Simulation summary

Calculations on RuO4 adsorbed on bare Pt(111) surface (lateral cell area: 1.07 nm²) with rev-vdW-DF2//r2SCAN+rVV10 (remark: this method missed its lab check on desorption; a structure isn't fully relaxed; its electronic state is in doubt) yield a molecular adsorption energy (negative if bound) of -1.77 eV.